First-principles data

orthorhombic Ce$_3$Ag$_4$Sn$_4$(114) surface (Immm, no. 71)
functional: DFT (r2SCAN)
surface formation energy: 0.95 J/m²

Dy2TeS2 (Pnma)
functional: DFT (r2SCAN)
remark: 4f moments left out
net magnetization: 0.00 μB/atom

hexagonal InGaS$_3$ (P6$_1$, no. 169)
functional: r²SCAN+rVV10
atomic volume: 23.3 Å³ per atom

Ba2Zr3WF20 (P1)
functional: DFT (r2SCAN)
remark: the magnetic order is undecided
maximum local moment m$_{max}$: 0.91 μB
volume magnetization μ$_{0M}$: 0.06 T
ferromagnetic stabilization energy relative to the lowest competing magnetic order: 0.0 meV per magnetic atom

Y11Pd4Cd9 (Cmmm)
functional: DFT (r2SCAN)
bulk modulus B$_0$: 67 GPa

orthorhombic Pd$_2$Au$_5$Zn(201) surface (Pbam, no. 55)
functional: DFT (r2SCAN)
remark: on (201), with the saddle 0.18 eV below the gas
kinetic barrier to dissociative adsorption of H$_2$S gas with the r2SCAN meta-GGA: 0.00 eV

tetragonal CsYSe$_4$ (P4/nbm, no. 125)
functional: DFT (r2SCAN)
electronic dielectric permittivity ε$_{el}$ (r2SCAN meta-GGA): 6.27

orthorhombic La$_2$FeC (Immm, no. 71)
functional: DFT (r2SCAN)
net magnetization: 0.00 μB/atom

tetragonal ZrZnGe$_2$(112) surface (P4/nmm, no. 129)
functional: DFT (r2SCAN)
electron work function: 4.40 eV

monoclinic KAgBi$_2$O$_4$ (C2, no. 5)
functional: r²SCAN+rVV10
E$_f$: -1.17 eV atom⁻¹

orthorhombic Cd$_4$SeS$_3$ (Pmn2$_1$, no. 31), Ga$_\text{i}$
functional: r²SCAN+rVV10
remark: may include the filling of a band
binding energy of an extra gallium atom to the host lattice: -2.27 eV

rhombohedral Sr$_3$Lu$_4$O$_9$ (R3, no. 146)
functional: hybrid DFT (HSE06)
calculated smallest direct gap: 4.97 eV